Computed values

When intact adsorbed SiMe3(NMe2) on fluorinated m-HfO2(001) with 7.6 bridging F/nm² (coverage 0.95 per nm²) is calculated with r2SCAN on r2SCAN+rVV10 geometries (remark: one of several forms of this termination; the surface is metastable, as it has a lower form), the change in the vacuum energy level from the adsorbate-free to the adsorbate-covered surface is -0.97 eV. When the adsorbed product of the step O-H* + O-GeH3* → (O)2GeH2* + H2 (earlier: Ge2H6 binds at O-H and loses GeH3 as GeH4; GeH3 = germyl) on amorphous SiO2 surface with OH at an areal density of 4.1 nm⁻² (coverage 0.69 per nm²) is calculated with r2SCAN on r2SCAN+rVV10 geometries (remark: one small patch, and a learned potential made the glass; the surface is metastable, as it has a lower form; the product may have lower forms), the change in the vacuum energy level from the adsorbate-free to the adsorbate-covered surface is -0.19 eV. When intact adsorbed BuOH on (0001)-oriented α-Al2O3 with its surface hydroxylated to 15.3 bridging OH per nm² (coverage 0.73 per nm²) is calculated with r2SCAN on r2SCAN+rVV10 geometries, the change in the vacuum energy level from the adsorbate-free to the adsorbate-covered surface is -0.01 eV. We ran r2SCAN on r2SCAN+rVV10 geometries on intact adsorbed SiMe3(OMe) on bare monoclinic ZrO2(-111) (coverage 0.75 per nm²) (remark: at best metastable, as a reacted form is lower) and found that its change in the vacuum energy level from the adsorbate-free to the adsorbate-covered surface is -0.87 eV.